1. ordered Ta$_{2}$Ge$_{0.5}$Si$_{0.5}$, (101) surface slab, approximately 8 Å thick, with Ti on the outermost Ge sites: GGA-PBEsol mean distance to the nearest neighbour 2.589 Å, height between the outermost atoms 6.825 Å, distance from a replaced site to the nearest atom of the rest of the film 2.728 Å
2. B2NP [Pmc21], (110) surface, 7.5 Å film: HSE mean distance to the nearest neighbour 1.611 Å, distance between the film's outermost nuclei 6.333 Å, shortest distance between two atoms 1.412 Å